SnNbS4, 2D sheet by PBE → D(E) averaged from about 0.4 eV below to about 0.4 eV above EF 0.344 states/eV per atom
fcc Pd, neutral B in an interstitial position, 27 atoms per supercell by PBE (remark: doubtful) → D(E) averaged from about 0.4 eV below to about 0.4 eV above EF 1.411 states/eV per atom
AlIn6 in #12, neutral H in an interstitial position, 35 atoms per supercell by PBE → D(E) averaged from about 0.4 eV below to about 0.4 eV above EF 0.439 states/eV per atom
Nb4TaHfN6 in #6 by r2SCAN+SOC → D(E) averaged from about 0.4 eV below to about 0.4 eV above EF 0.272 states/eV per atom
VMoN2 in P-3m1, neutral Mo-on-V antisite, 36-atom cell by PBEsol → D(E) averaged from about 0.4 eV below to about 0.4 eV above EF 0.451 states/eV per atom
SnSi4C3Ge2 in P3m1, neutral Sn-on-Si antisite (site 3 of 4), 30-atom cell by PBEsol → D(E) averaged from about 0.4 eV below to about 0.4 eV above EF 0.174 states/eV per atom
ZrTa2C3 in P-3m1, neutral Ta vacancy, 24-atom cell by PBEsol → D(E) averaged from about 0.4 eV below to about 0.4 eV above EF 0.265 states/eV per atom
Chevrel-phase Mo6BaS8, neutral Mo-site vacancy, 30 atoms per supercell by BLYP (remark: doubtful: the average over energy may be far from the value at the Fermi level itself, and can even change the other way) → D(E) averaged from about 0.4 eV below to about 0.4 eV above EF 0.457 states/eV per atom
Sr in Im-3m by PBE+D3 → D(E) averaged from about 0.4 eV below to about 0.4 eV above EF 1.334 states/eV per atom, direction-averaged ρλ 31.04 10⁻¹⁶ Ω m²
MoWTe4, sheet by rSCAN → D(E) averaged from about 0.4 eV below to about 0.4 eV above EF 0.203 states/eV per atom
NiTiSi4 in #166 by LAK → D(E) averaged from about 0.4 eV below to about 0.4 eV above EF 0.326 states/eV per atom
SrIr2 in Fd-3m, Ru substituting for Ir, 25% Ru by LAK (remark: doubtful: the average over energy may be far from the value at the Fermi level itself, and can even change the other way) → D(E) averaged from about 0.4 eV below to about 0.4 eV above EF 0.855 states/eV per atom